First-principles data

We ran DFT (PBEsol) on the band of the Ge-Si stretch of SiH2 bonded to Cl and Ge (one mode per cell) at the reacting site after the step SiH2Cl2(g) → SiH2Cl* + Cl* (at neighbouring atoms of two dimers in one row (bare Ge and bare Ge)) on Si(001)-(2×1) slab with the remaining surface sites passivated by hydrogen (cell area 2.4 nm²) (remark: not checked against measurements; the product may have lower forms; rough, from few k-points) and found that its infrared intensity (per cell, summed over both in-plane directions) is 0.8 km/mol.
When the band of the O-H stretch of hydrogen-bonded OH bonded to Hf and Si (one mode per cell) at the reacting site before the step O-HfCl3* + N2H4 → O-HfCl2(NHNH2)* + HCl (earlier: HfCl4 binds at O-H and loses Cl as HCl) on hydroxylated (101) face of α-cristobalite SiO2 with 4.9 OH nm⁻² present as single silanols (cell area 1.6 nm²) is calculated with DFT (PBEsol) (remark: not checked against measurements), the infrared intensity (per cell, field normal to the surface) is 1.8 km/mol.